Task: estimate the r²SCAN result for Ca3SbP (Pm-3m).
Answer: shear elastic modulus 31 GPa and Young's modulus 74 GPa

Q: What does r2SCAN+U give for perovskite MnVO3?
A: The bulk elastic modulus is 198 GPa.

Q: What does r²SCAN give for orthorhombic Na2Zn2Si2O7 (Ama2)?
A: The net magnetization is 0.00 μB per atom.

Task: estimate the r²SCAN result for orthorhombic cesium vanadium selenide (Cs2VSe3) (Cmcm).
Answer: volumetric mass density 4.43 g/cc, energy above the lowest-energy combination of other phases 27 meV atom⁻¹ and atomisation energy per atom 3.54 eV per atom

Q: What does r2SCAN+rVV10 give for Cu2HgBr4 (I-42m)?
A: The V/N is 26.3 Å³/atom.

Task: estimate the r2SCAN+rVV10 result for Ga4Sb3P (P-43m).
Answer: bulk elastic modulus 62 GPa

Q: What does r²SCAN give for the cubic intermetallic MnFe7 (111) surface (Fm-3m)?
A: The specific surface energy is 2.23 J/m^2.

Task: estimate the the RPA on the bulk modulus (on r2SCAN's orbitals) result for cubic CdSeO4 (cadmium selenate) (F-43m).
Answer: random phase approximation (RPA) bulk modulus B 56.2 GPa